Calculated properties

Q³ α-cristobalite SiO2(101) surface (4.9 SiOH nm⁻²), band of the symmetric Hf-Cl stretch of Cl bonded to Hf (one mode per cell) at the reacting site after the step Zn-O-H* + HfCl4 → Zn-O-HfCl3* + HCl (earlier: ZnMe2 binds at O-H and loses Me as CH4, then H2O replaces the grafted group's Me with OH, releasing CH4), 1.6 nm² surface cell | PBEsol (remark: the product may have lower forms) | mean length of the stretching bonds 2.325 Å